Ga2S3 (I41md), +2% uniaxial strain along [001], other dimensions held by PBEsol+D3 → effective mass of electrons 0.28 m0
AgAlPbSe4 (I-4) by SCAN → effective mass of electrons 0.15 m0
Ag2ZnSiO4 (Pc, #7), (001) plane strained biaxially by -0.8% by DFT-PBEsol → effective mass of electrons 0.31 m0
Mo2O2ICl7 (P1, #1), 0.5 GPa by r2SCAN+rVV10 → effective mass of electrons 1.40 m0
C8H6Cl4 (P-1, #2), in the unit cell of C8H6Br4 by DFT (LDA) → effective mass of electrons 3.58 m0
PdPtSe2O6 (P-1, #2), -2% [001] uniaxial strain by r2SCAN+rVV10 → effective mass of electrons 1.52 m0
Pb2H2Cl4 (P21/c, #14) by rVV10 → effective mass of electrons 0.79 m0
Li2AgTaSe2S2 (Fmm2, #42) by DFT-HSE06 → effective mass of electrons 0.54 m0
ordered Ga0.875Al0.125N (Cm, #8), 8 GPa by DFT-r2SCAN → effective mass of electrons 0.22 m0
BeMg3S2Te2 (R3m, #160) by DFT-r2SCAN → effective mass of electrons 0.27 m0
SrCa2TeN4 (Pmn21) by vdW-DF2 → effective mass of electrons 0.39 m0
YSbO4 (I41/amd, #141) by DFT-PBEsol → effective mass of electrons 0.38 m0